DFT results

r²SCAN on r²SCAN+rVV10 geometries predicts that a C atom (in CH3; bonded to 3 H, and to Zn of the surface) of the adsorbed product of the step AlMe2(OiPr) → AlMe(OiPr)* + Me* on pristine wurtzite ZnO(101̄0) (at a coverage of 0.75/nm²) (remark: the product may have lower forms) has a ground-state Bader charge of C of -0.26 e, a final-state partial charge on C from Bader analysis, including the charge of the core hole of -1.19 e and a number of electrons gained by the adsorbate on core-hole formation from Bader analysis, which overestimates the charge transfer of 0.40.

r²SCAN on r²SCAN+rVV10 geometries predicts that a C atom (bonded to 3 H and B, and to Ti of the surface; one of 2 alike) of intact adsorbed BMe3 on bare C54-TiSi2(001) (coverage 0.64 per nm²) (remark: the thin slab distorts; the surface is metastable, as it has a lower form; a bond of the surface opens) has a ground-state Bader charge of C of -0.61 e, a final-state partial charge on C from Bader analysis, including the charge of the core hole of -1.36 e and a number of electrons gained by the adsorbate on core-hole formation from Bader analysis, which overestimates the charge transfer of 0.55.

r²SCAN on r²SCAN+rVV10 geometries predicts that a C atom (in C4H13N2OZr; bonded to 3 H and N; one of 4 alike) of the adsorbed product of the step O-Zr(NMe2)3* + H2O → O-Zr(NMe2)2(OH)* + HNMe2 (earlier: Zr(NMe2)4 binds at O-H and loses NMe2 as HNMe2) on am-InGaZnO₄ with a surface OH concentration of 6.9 per nm² (at a coverage of 0.86/nm²) (remark: one small patch, and a learned potential made the glass; the surface is metastable, as it has a lower form; the product may have lower forms) has a ground-state Bader charge of C of 0.43 e, a final-state partial charge on C from Bader analysis, including the charge of the core hole of -0.76 e, a number of electrons gained by the adsorbate on core-hole formation from Bader analysis, which overestimates the charge transfer of 0.16 and a range of initial-state C 1s core-level shifts among like atoms (max − min) of 0.56 eV.

r²SCAN on r²SCAN+rVV10 geometries gives a C atom (in C4H10O2Sb; bonded to 3 H and C; one of 2 alike) of the adsorbed product of the step O-H* + Sb(OEt)3 → O-Sb(OEt)2* + EtOH on hydroxylated α-Al₂O₃ (0001) facet with bridge-bonded OH at a surface concentration of 15.3/nm² (at a coverage of 0.73/nm²) (remark: the product may have lower forms; less sure, as electrons probably drifted into a level that the hole pulls down) a final-state partial charge on C from Bader analysis, including the charge of the core hole of -1.10 e and a number of electrons gained by the adsorbate on core-hole formation from Bader analysis, which overestimates the charge transfer of 0.09.

DFT-r2SCAN gives the Be–S complex (Be_Si–S_C) in 4H-SiC (4H polytype, 0 charge state, at the C site with 4 Si neighbors at 1.89 Å and the Si site with 4 C neighbors at 1.89–1.90 Å) a 3-atom average of the C net atomic charge (Bader) at 2.3 Å from the defect center of -2.75 e, a 2-atom average of the Si net atomic charge (Bader) at 2.7 Å from the defect center of 2.71 e, a Q_Si (Bader, single atom at r = 2.8 Å from the defect centre) of 2.73 e, a 4-atom average of the Si net atomic charge (Bader) at 3.1 Å from the defect center of 2.74 e, a 2-atom average of the Si net atomic charge (Bader) at 3.5 Å from the defect center of 2.74 e and a 2-atom average of the Si net atomic charge (Bader) at 3.7 Å from the defect center of 2.73 e.

r²SCAN on r²SCAN+rVV10 geometries predicts that a C atom (bonded to 3 H and N; one of 8 alike) of intact adsorbed Sn(NMe2)4 on bare GaN(10-10) (coverage 1.01 per nm²) has a ground-state Bader charge of C of 0.42 e, a final-state partial charge on C from Bader analysis, including the charge of the core hole of -0.74 e, a number of electrons gained by the adsorbate on core-hole formation from Bader analysis, which overestimates the charge transfer of 0.20 and a range of initial-state C 1s core-level shifts among like atoms (max − min) of 0.57 eV.

r²SCAN on r²SCAN+rVV10 geometries predicts that a C atom (bonded to 3 H and N; one of 4 alike) of intact adsorbed Hf(NEtMe)4 on pristine MgO(100) (at a coverage of 0.71/nm²) has a ground-state Bader charge of C of 0.33 e, a final-state partial charge on C from Bader analysis, including the charge of the core hole of -0.79 e, a number of electrons gained by the adsorbate on core-hole formation from Bader analysis, which overestimates the charge transfer of 0.13 and a range of initial-state C 1s core-level shifts among like atoms (max − min) of 0.61 eV.

r²SCAN on r²SCAN+rVV10 geometries gives a C atom (bonded to 3 H and Al) of intact adsorbed AlMeCl2 on clean (010)-oriented NiSi surface (Pnma convention, b shorter than a and c) (at a coverage of 0.89/nm²) (remark: the thin slab distorts; the surface is metastable, as it has a lower form; at best metastable, as a reacted form is lower; a charge-transfer final state, so the main line may lie higher) a final-state partial charge on C from Bader analysis, including the charge of the core hole of -1.36 e and a number of electrons gained by the adsorbate on core-hole formation from Bader analysis, which overestimates the charge transfer of 0.48.

r²SCAN on r²SCAN+rVV10 geometries predicts that a C atom (bonded to H, O and 2 C) of intact adsorbed iPrOH on pristine (010) facet of β-phase Ga₂O₃ (at a coverage of 0.73/nm²) (remark: the surface is metastable, as it has a lower form) has a ground-state Bader charge of C of 0.43 e, a final-state partial charge on C from Bader analysis, including the charge of the core hole of -0.57 e and a number of electrons gained by the adsorbate on core-hole formation from Bader analysis, which overestimates the charge transfer of 0.14.

r²SCAN on r²SCAN+rVV10 geometries predicts that a C atom (in C8H20N3W; bonded to 3 H and C; one of 6 alike) of the adsorbed product of the step N-W(NtBu)2(NMe2)* + NH3 → N-W(NtBu)2(NH2)* + HNMe2 (earlier: W(NtBu)2(NMe2)2 binds at N-H and loses NMe2 as HNMe2) on β-Si₃N₄(0001) surface with 6.0 NH₂ and 6.0 NH groups per nm² (at a coverage of 0.67/nm²) (remark: the product may have lower forms) has a ground-state Bader charge of C of -0.02 e, a final-state partial charge on C from Bader analysis, including the charge of the core hole of -1.11 e, a number of electrons gained by the adsorbate on core-hole formation from Bader analysis, which overestimates the charge transfer of 0.10 and a range of initial-state C 1s core-level shifts among like atoms (max − min) of 0.26 eV.

r²SCAN on r²SCAN+rVV10 geometries gives a C atom (bonded to O and Cr, and to 3 Ru of the surface; one of 3 alike) of intact adsorbed Cr(CO)6 on clean Ru(0001) (at a coverage of 0.99/nm²) (remark: at best metastable, as a reacted form is lower) a ground-state Bader charge of C of 0.35 e, a final-state partial charge on C from Bader analysis, including the charge of the core hole of -0.32 e and a number of electrons gained by the adsorbate on core-hole formation from Bader analysis, which overestimates the charge transfer of 1.08.

r²SCAN on r²SCAN+rVV10 geometries predicts that a C atom (bonded to 3 H and N; one of 2 alike) of intact adsorbed HNMe2 on clean monoclinic ZrO₂(1̄11) surface (at a coverage of 0.75/nm²) has a ground-state Bader charge of C of 0.35 e, a final-state partial charge on C from Bader analysis, including the charge of the core hole of -0.78 e, a number of electrons gained by the adsorbate on core-hole formation from Bader analysis, which overestimates the charge transfer of 0.11 and a range of initial-state C 1s core-level shifts among like atoms (max − min) of 0.19 eV.

r²SCAN on r²SCAN+rVV10 geometries gives a C atom (in a molecule with no bond to the surface; bonded to 2 O and C) of intact adsorbed EtCOOH on (2×1)-reconstructed Si(100) surface with one Si–OH and one Si–H per dimer, all Si–OH on the same side of the row (at a coverage of 0.85/nm²) (remark: the surface is metastable, as it has a lower form; at best metastable, as a reacted form is lower; less sure, as electrons probably drifted into a level that the hole pulls down) a final-state partial charge on C from Bader analysis, including the charge of the core hole of 0.47 e and a number of electrons gained by the adsorbate on core-hole formation from Bader analysis, which overestimates the charge transfer of 0.17.

r²SCAN on r²SCAN+rVV10 geometries gives a C atom (in a molecule with no bond to the surface; bonded to H, N and C; one of 2 alike) of intact adsorbed pyrrole on clean Cu(111) (at a coverage of 1.14/nm²) (remark: a charge-transfer final state, so the main line may lie higher) a final-state partial charge on C from Bader analysis, including the charge of the core hole of -0.80 e and a number of electrons gained by the adsorbate on core-hole formation from Bader analysis, which overestimates the charge transfer of 0.55.

r²SCAN on r²SCAN+rVV10 geometries predicts that a C atom (bonded to 2 H, C and S) of intact adsorbed EtSH on am-Ta₂O₅ with a surface OH concentration of 4.7 per nm² (at a coverage of 0.79/nm²) (remark: one small patch, and a learned potential made the glass; the surface is metastable, as it has a lower form) has a ground-state Bader charge of C of -0.11 e, a final-state partial charge on C from Bader analysis, including the charge of the core hole of -1.09 e and a number of electrons gained by the adsorbate on core-hole formation from Bader analysis, which overestimates the charge transfer of 0.13.

r²SCAN on r²SCAN+rVV10 geometries predicts that a C atom (bonded to H, 2 C and Mg; one of 6 alike) of intact adsorbed MgCp2 on amorphous SiO2 with 4.1 OH per nm² (coverage 0.69 per nm²) (remark: one small patch, and a learned potential made the glass; the surface is metastable, as it has a lower form; partly dissociated, with a bond stretched by over 18%) has a ground-state Bader charge of C of -0.16 e and a range of initial-state C 1s core-level shifts among like atoms (max − min) of 0.23 eV.